Calculated properties

[Boltzmann equation in PET-MAD, on a structure that the potential relaxed and DFT didn't] Mg2BN2Cl in R-3m, temperature: 300: share of the lattice thermal conductivity that is tunnelling between modes at 300 K by the Boltzmann equation in a learned potential = 2.08 %, share of the heat-carrying phonons' scattering that is by four-phonon collisions at 300 K by the Boltzmann equation in a learned potential = 20.1 %, free path beyond which half of the heat is carried at 300 K by the Boltzmann equation in a learned potential = 11.6 nm, lattice thermal conductivity along a at 300 K by the Boltzmann equation in a learned potential = 12.73 W/(m K), lattice thermal conductivity along b at 300 K by the Boltzmann equation in a learned potential = 12.73 W/(m K), lattice thermal conductivity along c at 300 K by the Boltzmann equation in a learned potential = 7.17 W/(m K)
[phonons at Γ and the response to a field (r²SCAN+U)] Ag3Cu8AuO6 in P-1: static permittivity, as AMSET was given it = 8.7, polar phonon's effective energy = 21 meV